DFT results

Calculations on a C atom (in C5H9N2, which has no bond to the surface; bonded to 3 H and N; one of 2 alike) of reacted 1,3-dimethylimidazol-2-ylidene (turned into C5H9N2 (with H from the slab, with no bond to the surface)) on TiN(111), with a full layer of O in the places of the next N, and H on one O in three (coverage 1.08 per nm²) with r²SCAN ΔSCF on r²SCAN+rVV10 geometries (remark: not checked against measurements; an idealized termination; other products may be lower; the hole is probably overscreened in this small cell; a charge-transfer final state, so the main line may lie higher) yield a core-level C 1s binding-energy shift (relative to C bonded to 3 H and N in gaseous IMe, after adding the adsorbate-free surface's work function) of -0.51 eV and a final-state (screening) part of the C 1s shift (relative to C bonded to 3 H and N in gaseous IMe, after adding the adsorbate-free surface's work function) of -2.12 eV.